Task: estimate the r2SCAN meta-GGA result for the amorphous phase of Ta4N (without spin, neighbours within 0.45 Å of the summed covalent radii) (remark: a learned potential made the glass).
Answer: mean N-Ta distance 2.20 Å and mean Ta-Ta distance 3.09 Å